DFT results

| formula | case | method | remark | shift of the centroid of the O K-edge absorption (relative to the same atom without the defect, mean over the 5 sites where it's bonded to 1 In, 1 Ga and 2 Zn) [eV] | shift of the centroid of the O K-edge absorption (relative to the same atom without the defect, mean over the 5 sites where it's bonded to 1 In and 3 Zn) [eV] |
|---|---|---|---|---|---|
| amorphous 5:1:6 indium-gallium-zinc oxide | O atom (of those within 4 Å) whose 1s level changes most at an O vacancy (charge +2) | r2SCAN with half a core hole | such values missed their lab check; a learned potential made the glass; some sites aren't minima in HSE06; some sites include a lasting rearrangement of the glass | -0.16 | -0.19 |